HSE06 on r2SCAN geometries predicts that an O atom (bonded to 1 In and 2 Ga; 2.81 Å from the defect) at an O vacancy holding one H (charge -1; as H on metal; the missing O was bonded to 2 In and 1 Ga; nearest metals In at 1.8 Å, In at 2.1 Å, Ga at 2.1 Å, In at 3.7 Å and Ga at 3.7 Å) in a-In-Ga-O (cation ratio In:Ga = 1:1) (remark: such values missed their lab check; a learned potential made the glass; metals trap two of the electrons, and in HSE06 such forms are almost never as stable as charge +1) has a C_Q (e²qQ/h) of ¹⁷O of 5.93 MHz. r2SCAN predicts that an O atom (bonded to 3 In and 1 Zn; 3.51 Å from the defect) at interstitial H (charge +1; as a hydroxyl; nearest metals In at 2.4 Å, In at 2.5 Å, In at 2.6 Å, Ga at 3.1 Å and In at 3.1 Å) in amorphous indium gallium zinc oxide with an atomic ratio of In:Ga:Zn = 3:1:1 (remark: such values missed their lab check; a learned potential made the glass) has a C_Q (e²qQ/h) of ¹⁷O of 3.56 MHz and an electric-field-gradient (EFG) asymmetry η of 0.39. HSE06 on r2SCAN geometries predicts that an O atom (bonded to 1 Ga and 2 Zn; to 1 In, 1 Ga and 2 Zn without the defect; 3.04 Å from the defect) at an O vacancy holding two H (charge +2; as one H on metal and a hydroxyl; the missing O was bonded to 3 In and 1 Zn; nearest metals Zn at 1.9 Å, In at 2.0 Å, In at 2.3 Å, In at 2.9 Å and Zn at 3.7 Å) in amorphous indium gallium zinc oxide with an atomic ratio of In:Ga:Zn = 1:1:2 (remark: such values missed their lab check; a learned potential made the glass) has a C_Q (e²qQ/h) of ¹⁷O of 3.00 MHz. r2SCAN with semicore states predicts that an O atom (bonded to 2 In and 2 Zn at 2.04 to 2.17 Å) in amorphous InGaZnO₄ generated with a cooling rate of 3 K/ps (quenched sample no. 5, free of defects) (remark: such values missed their lab check; a learned potential made the glass) has a C_Q (e²qQ/h) of ¹⁷O of 3.33 MHz. LAK on r2SCAN geometries gives an O atom (bonded to 3 Ga; 3.61 Å from the defect) at an O vacancy holding one H (charge -1; as H on metal; the missing O was bonded to 3 Ga; nearest metals Ga at 1.9 Å, Ga at 2.0 Å, Ga at 2.6 Å, Ga at 3.2 Å and Ga at 3.4 Å) in a-In-Ga-O (cation ratio In:Ga = 1:5) (remark: such values missed their lab check; a learned potential made the glass; metals trap two of the electrons, and in HSE06 such forms are almost never as stable as charge +1) a C_Q (e²qQ/h) of ¹⁷O of 4.11 MHz. r2SCAN gives an O atom (bonded to 4 In; 2.87 Å from the defect) at an O vacancy holding two H (charge 0; as two H on metals; the missing O was bonded to 3 In; nearest metals In at 1.7 Å, In at 2.3 Å, In at 2.3 Å, In at 3.1 Å and In at 3.6 Å) in amorphous indium gallium zinc oxide with an atomic ratio of In:Ga:Zn = 10:1:1 (remark: such values missed their lab check; a learned potential made the glass) a C_Q (e²qQ/h) of ¹⁷O of 2.35 MHz and an electric-field-gradient (EFG) asymmetry η of 0.81. LAK on r2SCAN geometries gives an O atom (bonded to 2 In and 1 Ga at 1.92 to 2.12 Å) in amorphous indium gallium zinc oxide with an atomic ratio of In:Ga:Zn = 2:2:1 (quenched sample no. 4, free of defects) (remark: such values missed their lab check; a learned potential made the glass) a C_Q (e²qQ/h) of ¹⁷O of 3.15 MHz. r2SCAN gives an O atom (bonded to 3 Ga; to 1 In and 2 Ga without the defect; 2.08 Å from the defect) at an O vacancy (charge +2; the missing O was bonded to 4 Ga; nearest metals Ga at 2.1 Å, Ga at 2.1 Å, Ga at 2.1 Å, Ga at 2.2 Å and Ga at 3.3 Å) in a-In-Ga-O (cation ratio In:Ga = 1:2) (remark: such values missed their lab check; a learned potential made the glass) a C_Q (e²qQ/h) of ¹⁷O of 4.39 MHz and an electric-field-gradient (EFG) asymmetry η of 0.59. HSE06 on r2SCAN geometries predicts that an O atom (bonded to 3 In and 1 Zn; 3.25 Å from the defect) at an O vacancy holding one H (charge -1; as H on metal; the missing O was bonded to 4 In; nearest metals In at 1.9 Å, In at 2.4 Å, In at 2.7 Å, In at 2.9 Å and In at 3.5 Å) in amorphous indium gallium zinc oxide with an atomic ratio of In:Ga:Zn = 2:1:1 (remark: such values missed their lab check; a learned potential made the glass; it may ionize in a larger cell; metals trap two of the electrons, and in HSE06 such forms are almost never as stable as charge +1) has a C_Q (e²qQ/h) of ¹⁷O of 0.98 MHz. r2SCAN gives an O atom (bonded to 2 Ga and 1 Zn; 3.62 Å from the defect) at interstitial H (charge +1; as a hydroxyl; nearest metals Zn at 2.4 Å, Zn at 2.5 Å, Ga at 2.6 Å, Zn at 2.7 Å and In at 2.7 Å) in amorphous indium gallium zinc oxide with an atomic ratio of In:Ga:Zn = 1:3:2 (remark: such values missed their lab check; a learned potential made the glass; the sign means little, as η is near 1) a C_Q (e²qQ/h) of ¹⁷O of -2.50 MHz and an electric-field-gradient (EFG) asymmetry η of 0.99. LAK on r2SCAN geometries predicts that an O atom (bonded to 1 Ga and 3 Zn; 3.88 Å from the defect) at interstitial H (charge -1; as H on metal; nearest metals Zn at 1.6 Å, Zn at 1.9 Å, Ga at 2.2 Å, Ga at 3.0 Å and Ga at 3.1 Å) in a-Ga-Zn-O (cation ratio Ga:Zn = 1:1) (remark: such values missed their lab check; a learned potential made the glass; usually not the lowest form at this charge) has a C_Q (e²qQ/h) of ¹⁷O of -3.24 MHz. LAK on r2SCAN geometries gives an O atom (bonded to 3 In; 3.34 Å from the defect) at interstitial H (charge -1; as a hydroxyl; nearest metals In at 2.6 Å, Zn at 2.7 Å, In at 2.7 Å, In at 2.7 Å and Zn at 2.8 Å) in a-In-Zn-O (cation ratio In:Zn = 2:1) (remark: such values missed their lab check; a learned potential made the glass; it may ionize in a larger cell; metals trap two of the electrons, and in HSE06 such forms are almost never as stable as charge +1) a C_Q (e²qQ/h) of ¹⁷O of 4.67 MHz. r2SCAN predicts that an O atom (bonded to 3 In and 1 Zn at 2.03 to 2.41 Å) in a-In-Zn-O (cation ratio In:Zn = 1:1) (quenched sample no. 1, free of defects) (remark: such values missed their lab check; a learned potential made the glass) has a C_Q (e²qQ/h) of ¹⁷O of 3.98 MHz and an electric-field-gradient (EFG) asymmetry η of 0.81. LAK on r2SCAN geometries gives an O atom (bonded to 3 Ga; 3.96 Å from the defect) at interstitial H (charge +1; as a hydroxyl; nearest metals Ga at 2.4 Å, Ga at 2.5 Å, Ga at 2.6 Å, Ga at 2.6 Å and Ga at 2.7 Å) in amorphous Ga₂O₃ (a-Ga₂O₃) (remark: such values missed their lab check; a learned potential made the glass) a C_Q (e²qQ/h) of ¹⁷O of 4.78 MHz. r2SCAN with semicore states gives an O atom (bonded to 1 In, 1 Ga and 1 Zn at 1.93 to 2.08 Å) in amorphous In-Ga-Zn oxide (In:Ga:Zn = 2:1:2) (defect-free, quenched sample 3) (remark: such values missed their lab check; a learned potential made the glass) a C_Q (e²qQ/h) of ¹⁷O of 3.49 MHz. HSE06 on r2SCAN geometries gives an O atom (neighbours Ga at 1.89 Å (which has 5 O), Zn at 1.94 Å (4 O), Zn at 2.07 Å (5 O), In at 2.21 Å (5 O); 3.53 Å from the defect) at interstitial H (charge -1; as H on metal; nearest metals In at 1.9 Å, In at 1.9 Å, In at 2.8 Å, Zn at 3.0 Å and Zn at 3.2 Å) in amorphous indium gallium zinc oxide with an atomic ratio of In:Ga:Zn = 5:1:6 (remark: such values missed their lab check; a learned potential made the glass; usually not the lowest form at this charge) a C_Q (e²qQ/h) of ¹⁷O of 1.37 MHz and an electric-field-gradient (EFG) asymmetry η of 0.74. r2SCAN predicts that an O atom (bonded to 4 Zn at 1.95 to 2.08 Å) in a-Ga-Zn-O (cation ratio Ga:Zn = 1:5) (quenched sample no. 2, free of defects) (remark: such values missed their lab check; a learned potential made the glass; the sign means little, as η is near 1) has a C_Q (e²qQ/h) of ¹⁷O of 2.73 MHz and an electric-field-gradient (EFG) asymmetry η of 0.99. LAK on r2SCAN geometries predicts that an O atom (bonded to 1 Ga and 3 Zn at 1.84 to 2.18 Å) in a-Ga-Zn-O (cation ratio Ga:Zn = 2:1) (quenched sample no. 1, free of defects) (remark: such values missed their lab check; a learned potential made the glass) has a C_Q (e²qQ/h) of ¹⁷O of -3.46 MHz. r2SCAN predicts that an O atom (bonded to 2 Ga and 1 Zn; 3.06 Å from the defect) at interstitial H (charge +1; as a hydroxyl; nearest metals Ga at 2.5 Å, In at 2.7 Å, Zn at 2.7 Å, In at 2.9 Å and Ga at 2.9 Å) in amorphous indium gallium zinc oxide with an atomic ratio of In:Ga:Zn = 1:2:1 (remark: such values missed their lab check; a learned potential made the glass) has a C_Q (e²qQ/h) of ¹⁷O of 5.21 MHz and an electric-field-gradient (EFG) asymmetry η of 0.23. LAK on r2SCAN geometries gives an O atom (bonded to 3 In at 2.05 to 2.22 Å) in amorphous indium gallium zinc oxide with an atomic ratio of In:Ga:Zn = 4:1:1 (quenched sample no. 2, free of defects) (remark: such values missed their lab check; a learned potential made the glass) a C_Q (e²qQ/h) of ¹⁷O of 5.22 MHz. LAK on r2SCAN geometries gives an O atom (bonded to 3 Ga at 1.86 to 1.92 Å) in amorphous indium gallium zinc oxide with an atomic ratio of In:Ga:Zn = 1:4:1 (quenched sample no. 2, free of defects) (remark: such values missed their lab check; a learned potential made the glass) a C_Q (e²qQ/h) of ¹⁷O of 5.30 MHz. LAK on r2SCAN geometries gives an O atom (bonded to 2 In and 1 Ga; 2.67 Å from the defect) at an O vacancy holding one H (charge -1; as H on metal; the missing O was bonded to 2 In and 2 Ga; nearest metals Ga at 2.0 Å, In at 2.2 Å, In at 2.4 Å, Ga at 2.5 Å and Ga at 3.3 Å) in a-In-Ga-O (cation ratio In:Ga = 3:1) (remark: such values missed their lab check; a learned potential made the glass; it may ionize in a larger cell; metals trap two of the electrons, and in HSE06 such forms are almost never as stable as charge +1; includes a lasting rearrangement of the glass) a C_Q (e²qQ/h) of ¹⁷O of 4.18 MHz. LAK on r2SCAN geometries gives an O atom (bonded to 3 In and 1 Ga; 3.08 Å from the defect) at interstitial H (charge +1; as a hydroxyl; nearest metals Ga at 2.4 Å, In at 2.7 Å, Ga at 2.8 Å, Ga at 3.0 Å and In at 3.2 Å) in a-In-Ga-O (cation ratio In:Ga = 2:1) (remark: such values missed their lab check; a learned potential made the glass) a C_Q (e²qQ/h) of ¹⁷O of 2.48 MHz. r2SCAN predicts that an O atom (bonded to 1 Ga and 2 Zn; 2.67 Å from the defect) at an O vacancy holding two H (charge 0; as two H on metals; the missing O was bonded to 2 In and 1 Zn; nearest metals In at 2.1 Å, In at 2.1 Å, Zn at 2.2 Å, In at 3.2 Å and Zn at 3.2 Å) in amorphous In-Ga-Zn oxide (In:Ga:Zn = 5:1:3) (remark: such values missed their lab check; a learned potential made the glass) has a C_Q (e²qQ/h) of ¹⁷O of 5.18 MHz and an electric-field-gradient (EFG) asymmetry η of 0.55.